At the AM05 level, Li2MnSiSe4 in I-42m, #121 (+1.5% isotropic strain within the (001) plane) shows a largest spin moment on one atom of 4.249 μB. According to DFT-r2SCAN, Rb3ErV2O8 in P-3m1, #164 ((11-20)-plane biaxial strain: +2.4%, cell clamped out of plane) (remark: not the ground state) has a largest spin moment on one atom of 2.927 μB. At the DFT-HSE06 level, Cu2FeAlO4 in P-3m1, #164 (remark: doubtful: the run may have ended in a false, metastable or unconverged electronic or spin state) shows a largest spin moment on one atom of 1.061 μB. According to N12-SX, VSn2Se6 in C2/m (+3% uniaxial strain along [010]) has a largest spin moment on one atom of 1.276 μB. According to DFT-PBEsol, FeSbO4 in I41md, #109 has a largest spin moment on one atom of 3.669 μB. At the vdW-DF-cx level, C10H14N4NiO10 in P-1 shows a largest spin moment on one atom of 1.553 μB. At the DFT-PBEsol level, CoGaB2O6 in R-3, #148 (AFM, alternating (10-10) planes) shows a largest spin moment on one atom of 0.000 μB and an energy relative to the ferromagnetic start of -822.2 meV per Co atom. According to DFT-HSE06, Ba2UCrO6 in Fm-3m, #225 has a largest spin moment on one atom of 2.808 μB. At the DFT-r2SCAN level, Ba2MnP2O8 in C2/m, #12 (+1.6% isotropic strain within the (001) plane) shows a largest spin moment on one atom of 4.318 μB, an energy relative to the unstrained cell of 3.752 meV/atom and a mean in-plane stress, positive in tension of 2.216 GPa. At the DFT-HSE06 level, CrBi4Te7 in C2/m, #12 (-1.6% isotropic strain within the (010) plane) shows a largest spin moment on one atom of 3.748 μB. According to DFT-HSE06, VInF3 in Pm-3m has a largest spin moment on one atom of 2.698 μB and a median energy of the optical transitions of 8.007 eV. At the WC level, Mg5Ni3O8 in R-3m (spins up-up-down) shows a largest spin moment on one atom of 1.566 μB and an energy relative to the parallel start of 14.93 meV per Ni atom. According to vdW-DF-cx, VF4 in P21/c (spins ferromagnetic) has a largest spin moment on one atom of 0.972 μB. According to DFT-HSE06, MoCo3 in P-6m2, #187 has a largest spin moment on one atom of 2.153 μB. At the HSE12 level, Cs2FeBrF6 in I4/mmm (+1.2% uniaxial strain along [110]) shows a largest spin moment on one atom of 4.363 μB. According to MGGAC, RbCrSnSe4 in P1, #1 has a largest spin moment on one atom of 3.117 μB. According to LDA+U, TlCrF6 in R-3 has a largest spin moment on one atom of 2.781 μB. At the DFT-HSE06 level, Ca3NiN3 in Cmcm, #63 shows a largest spin moment on one atom of 0.562 μB. According to DFT-r2SCAN, FeGaI6 in Cm has a largest spin moment on one atom of 3.643 μB. According to DFT-r2SCAN, Pt2FeNi2Si2 in C2/m, #12 (uud state) has a largest spin moment on one atom of 2.756 μB. At the DFT-HSE06 level, Mg2MnN3 in P-1 (-2% uniaxial strain along [001]) shows a largest spin moment on one atom of 1.693 μB. According to DFT-r2SCAN, Lu3FeO6 in Cmc21, #36 has a largest spin moment on one atom of 3.938 μB and a median energy of the optical transitions of 8.979 eV. According to DFT-HSE06, Na2MnSnSe4 in I-4, #82 (-1.2% uniaxial deformation along [001]) has a largest spin moment on one atom of 4.412 μB. At the DFT-r2SCAN level, MnCo2B4 in Immm (spins parallel) shows a largest spin moment on one atom of 2.054 μB.